Benchmark for NaMnFe2(PO4)3 (C2/c)

Density
- calculated, r2SCAN+U: 3.58 g/cm³
- expt.: 3.62 g/cm³ (alluaudite, calculated from X-ray cell)